Calculated properties

- (100) surface of HfF4 with one extra HfF4 unit, reaction Hf* + 4 F* + Ga(NMe2)3(g) → HfF3(NMe2)(g) + GaF(NMe2)2(g) at the added Hf atom (originally bonded to 6 F), 1.52 nm^2 surface supercell: HSE06-D3(BJ)//r2SCAN+rVV10 (remark: r2SCAN+rVV10 missed its lab check on which materials etch) overall reaction energy per removed atom 2.05 eV
- zircon-type ZrSiO4, Al on the Si site, overall spin moment 1 μB when the defect charge is 0, 0 μB when it is -1: HSE06 (remark: the same atoms are lower as another defect) (0/1−) level relative to the valence band maximum 0.62 eV, (0/1−) level's depth below the conduction band minimum 5.84 eV
- AlN(10-10), with one NH2 on each top Al and one H on each top N, reaction N-AlH2(NEtMe2)* + NH3 → N-AlH(NH2)(NEtMe2)* + H2 (co-reactant's ligand exchange; following N-H* + AlH3(NEtMe2) → N-AlH2(NEtMe2)* + H2; the grafted Al is bonded to one N and two NH2 of the surface), 0.93 nm² cell: r2SCAN+rVV10 (remark: a ligand had already left the adsorbed group, unlike in the equation; the reference surface relaxed to a lower form; the starting fragment isn't quite the equation's) ZPE correction to the activation energy relative to the adsorbed state -0.05 eV, zero-point energy correction to the transition-state energy relative to the separated reactants 0.06 eV, ZPE correction to the pre-reaction adsorption energy 0.11 eV, ZPE correction to the reaction energy from separated reactants to separated products -0.14 eV
- perovskite PbSnO3, stress-free, space group R3c, pseudocubic axes a ≤ b ≤ c: r2SCAN+rVV10 (remark: this method missed its lab check; the cell is polar, so this may be a frozen ferroelectric's response) relative weight of the soft mode in the phonon part of the permittivity (E ∥ b) 0.39, soft-mode fraction of the ionic dielectric constant along c 0.39
- o-HfO2 [Pca21], Si on the Hf site paired with Zr on the Hf site, charge +1, spin 1/2, about C1 symmetry, nucleus: Zr with 7 O at 2.00 to 2.71 Å, part of the defect, 2.71 Å from the atom with the most spin: r2SCAN on HSE06 geometries (remark: the electron may be partly the host's own) ⁹¹Zr quadrupole coupling constant CQ -48.8 MHz, spin density integrated over the atom's Voronoi cell -0.003 electrons
- amorphous In-Ga oxide (In:Ga = 1:2), In atom (bonded to 5 O; 2.93 Å from the defect) at interstitial H (charge -1; as a hydroxyl; nearest metals Ga at 2.4 Å, Ga at 2.5 Å, Ga at 2.5 Å, In at 2.9 Å and Ga at 3.2 Å): LAK on r2SCAN geometries (remark: such values missed their lab check, which had only other elements; a learned potential made the glass; metals trap two of the electrons, and in HSE06 such forms are almost never as stable as charge +1) ¹¹⁵In quadrupolar coupling constant C_Q 354 MHz
- reaction TiCpCl3* → TiCl3* + (Cp)* on Al-terminated Al3Ti(110) precovered with 17.1 H per nm², cell cross-section 1.4 nm^2: optB88-vdW//rev-vdW-DF2 (remark: the same calculation in rev-vdW-DF2 missed its lab check on clean surfaces' barriers; the layer rearranges into a higher form than its reference, and a lower one may exist; the search may have missed a lower arrangement of the layer; the path may rise further; any barrier to entering the layer is left out; only an estimate, as no saddle converged) energy of the activated complex relative to the reactant in the gas phase 0.05 eV
- amorphous In2O3 (a-In2O3), O atom (neighbours In at 2.10 Å (which has 4 O), In at 2.17 Å (5 O), In at 2.24 Å (6 O), In at 2.41 Å (5 O); 2.57 Å from the defect) at an O vacancy (charge +2; the missing O was bonded to 3 In; nearest metals In at 2.2 Å, In at 2.4 Å, In at 2.6 Å, In at 3.0 Å and In at 3.4 Å), 1 eV smearing, energy calibration from the experimental ZnO peak position: LAK with a full core hole on r2SCAN geometries (remark: not checked against measurements; a learned potential made the glass) σ_abs at the only O K-edge peak 1.22 Mb
- Mg-doped InAlP2 (P-4m2, 3.12% of In sites substituted, 3.4×10²⁰ cm⁻³), ordered alloy supercell, periodic charge-neutral doping, pristine r2SCAN lattice constants, SOC not included: TASK on r2SCAN geometries (remark: not checked against measurements) ΔE_VBM (doped minus undoped, host cores aligned) 0.028 eV, unfolded spectral weight of the valence band maximum 97 %, atom-projected weight of Mg at the valence band edge EV 0.2 %, host-core-aligned shift of the conduction band minimum (CBM) with doping 0.030 eV, spectral weight retained by the conduction band edge 99 %, Mg-projected weight of the conduction-band edge 0.1 %
- amorphous Ga-Zn oxide (Ga:Zn = 2:1), O atom (bonded to 3 Ga; 2.70 Å from the defect) at an O vacancy (charge +2; the missing O was bonded to 2 Ga and 1 Zn; nearest metals Ga at 1.9 Å, Ga at 2.1 Å, Zn at 2.5 Å, Ga at 3.4 Å and Ga at 3.5 Å): LAK on r2SCAN geometries (remark: such values missed their lab check; a learned potential made the glass) ¹⁷O quadrupolar coupling constant C_Q 3.87 MHz
- wurtzite GaN [P63mc], B on Ga's site next to interstitial N, charge +3, Cs symmetry, local vibrational mode: the 4th highest of 13: r2SCAN polar angle θ of the displacement relative to c (defect B) 58 degrees
- zinc-blende SiGe, Zn on the Si site, an ordered alloy, charge -1, spin 1/2, about Cs symmetry, nucleus: Ge with 3 Si at 2.38 to 2.39 Å and 1 Zn at 2.50 Å, with the most spin: HSE06 (remark: probably depends on the cell's size) spin density integrated over the atom's Voronoi cell 0.227 electrons, Ns↑ − Ns↓ in the atom's PAW sphere 0.014 electrons, p-orbital spin population in the atom's PAW sphere 0.130 electrons, atomic d spin population ρd (PAW sphere) 0.001 electrons
- gaseous MoCl2Br3, name: tribromodichloromolybdenum: G0W0@ωB97X-D3(BJ)//ωB97X-D3(BJ) (remark: not checked against measurements) negative of the energy of occupied level 19 relative to vacuum, counted from the highest, degenerate levels grouped 24.9 eV, negative of the energy of occupied level 20 relative to vacuum, counted from the highest, degenerate levels grouped 26.2 eV
- ligand-transfer intermediate in the gas-phase reaction TiBr4 + Ga(CH3)3 → Ti(CH3)Br3 + Ga(CH3)2Br, S = 0, new bonds formed and old bonds not yet broken: PW6B95-D3(BJ)//ωB97X-D3(BJ) (remark: not checked against measurements) enthalpy minus the summed enthalpies of the isolated reactants, all at 298 K -8.8 kJ mol⁻¹
- non-crystalline GeSe, reaction Ge-Ge + NH3 → Ge-NH2 + H-Ge of one molecule with one Ge-Ge bond, at a 2.64 Å bond chosen as representative, where the Ge under attack is bound to 2 Se and 1 Ge and the departing Ge to 2 Se and 2 Ge, the latter's back bonds at 109°, 111° and 131° to the bond: r2SCAN+rVV10 (remark: barely checked against measurements; a learned potential made the glass; other bonds change too; probably about 0.2 eV too low, to judge by coupled cluster on molecules; includes a lasting rearrangement of the glass) TS energy (relative to the isolated molecule and bare glass) 2.30 eV
- bare Mo(110), O atom (bonded to C and Hf, and to Mo of the surface; one of 3 alike) of intact adsorbed Hf(OiPr)4, coverage 0.65 per nm²: RPBE ΔSCF on r2SCAN+rVV10 geometries (remark: not checked against measurements) core-level O 1s binding-energy shift (relative to O bonded to C and Hf in gaseous Hf(OiPr)4, after adding the adsorbate-free surface's work function) -0.49 eV
- amorphous phase of In-Ga-Zn-O with 1:4:1 cation stoichiometry, O atom (bonded to 1 In and 2 Ga; 3.76 Å from the defect) at an O vacancy (charge +2; the missing O was bonded to 1 In and 2 Ga; nearest metals In at 1.8 Å, Ga at 2.2 Å, Ga at 2.5 Å, In at 3.2 Å and Ga at 3.5 Å): LAK on r2SCAN geometries (remark: such values missed their lab check; a learned potential made the glass; includes a lasting rearrangement of the glass) ¹⁷O quadrupolar coupling constant C_Q 5.72 MHz
- amorphous Ga-Zn-O with Ga:Zn = 1:2, O atom (bonded to 4 Zn; 3.09 Å from the defect) at an O vacancy (charge 0; the missing O was bonded to 1 Ga and 2 Zn; nearest metals Zn at 1.3 Å, Ga at 1.6 Å, Zn at 1.7 Å, Zn at 3.4 Å and Ga at 3.5 Å): r2SCAN (remark: not checked against measurements; a learned potential made the glass; with the core hole its sign may differ) initial-state ΔBE(O 1s) vs. the O mean in the defect-free film -0.44 eV, O 1s binding energy shift without final-state effects, relative to the same atom in the absence of the defect -0.01 eV
- RuSi [Pm-3m], Hf diffusion by exchange with a vacancy, substituting for Ru, as a complex with a vacant Ru site: r2SCAN (remark: this method missed its lab check; may not be converged with the cell's size; an upper bound) activation energy of diffusion at a fixed vacancy concentration 3.00 eV
- W [Im-3m], Fe on W's site at the coherent twin boundary on (112): r2SCAN iron Bader net charge at the nearest site to the fault plane 0.12 e, nearest-neighbor distance of Fe on the site nearest the fault plane 2.723 angstrom, net atomic charge of Fe from Bader analysis, far from the fault 0.12 e, distance between Fe and its closest neighboring atom, far from the fault 2.734 angstrom, relaxation volume Ω_rel in the bulk-like region distant from the fault -3.0 Å³
- diamond cubic Si [Fd-3m], Au substitutional paired with a Ga substitutional, charge -1, spin 1/2, about Cs symmetry, nucleus: Si with 3 Si at 2.34 to 2.37 Å and 1 Ga at 2.39 Å, 4.49 Å from the atom with the most spin, mean of 2 alike: HSE06 (remark: the isotropic part lacks core polarization) smallest-magnitude principal value of the ²⁹Si hyperfine tensor -9.51 MHz, median-magnitude eigenvalue of A(²⁹Si) -9.63 MHz, ²⁹Si A-tensor eigenvalue of greatest magnitude -17.9 MHz
- Cu(iPr-amd) + NH2 → Cu(CH3CH(CH3)NC(CH2)NCH(CH3)CH3) + NH3 in the gas phase, iPr-amd: N,N'-diisopropylacetamidinate: ωB97X-D3(BJ) ΔS of reaction at 1 bar and 298 K -1.8 J/(mol K), zero-point vibrational energy contribution to the heat of reaction 3.7 kJ mol⁻¹
- SiHI(ads) → SiH(ads) + I(ads) on HfSi(210) (Si termination, b < c < a setting): r2SCAN+rVV10//rev-vdW-DF2 (remark: not checked against measurements) ΔE_rxn (species adsorbed separately) 0.01 eV
- bare wurtzite ZnO(10-10), ordered monolayer of the thiol C12H23F3S (R-SH → RS* + H*, R = 12,12,12-trifluorododecyl, H* on a surface anion): BEEF-vdW on rev-vdW-DF2 geometries (remark: not checked against measurements; a small difference, which magnifies errors) incremental reaction energy per added molecule (2.39 → 2.98 nm⁻², negative if exothermic) -2.4 eV, incremental reaction energy per added molecule (2.98 → 3.98 nm⁻², negative if exothermic) -2.0 eV